{"formula": "InAlAsBi", "sg": "No. 6", "xc": "SevenNet-0 (machine-learned potential)", "remark": "without LO-TO splitting", "highest zone-center phonon [cm⁻¹]": 285}
{"formula": "PtZnAl", "sg": "F-43m", "xc": "DFT (PBEsol)", "formation energy [eV per atom]": -0.59}